Simulation summary

crystal  symmetry  functional  remark  formation energy referenced to the R-3m phases of Al3Se4 and Al3Te4 [meV/atom]
Al6Te5Se3  Pm  PET-OMat-S (machine-learned potential)  doubtful: it includes the strain energy of another functional's geometry  21.65